First-principles data

MgFeO4H2 (P1, no. 1) by r2SCAN+rVV10 → calculated band gap Eg 1.5 eV
Bi4Te3Se3 (R3m, no. 160) by r2SCAN+D4 → calculated band gap Eg 0.5 eV
FeCuLa2O6 (R-3, no. 148) by r2SCAN+U → density 6.94 g/cm^3
TaNSe (R-3m, no. 166) by r2SCAN+rVV10 → density 9.18 g/cm^3, signed distance to the hull of all other phases (positive above) -72 meV per atom, E_coh 6.44 eV per atom
LiHgAlCl4 (I-4) by HSEsol → E_form -1.4 eV per atom
HgAgSBr (Pmma, no. 51) by HSE06+D3 → calculated band gap Eg 2.5 eV
La3SbSe3 (P2221, no. 17) by HSEsol → E_form -2.1 eV per atom
Sn2Ni2La (P21/m, no. 11) by DFT-PBE → magnetization M 0.0 μB/atom
Cs4Tl3Ni2F11 (I4/mmm) by r2SCAN+U → density 6.17 g/cm^3, signed distance to the hull of all other phases (positive above) 44 meV per atom
Hg3PtRb (P63/mmc, no. 194) by r2SCAN+rVV10 → magnetization M 0.0 μB/atom
Be2Na2Si3O9 (Pnma, no. 62) by DD-r2SCANH → calculated band gap Eg 9.1 eV
Sc2O2ClF (Pmmn, no. 59) by HSE06+D3 → mean atomic volume 15 Å³/atom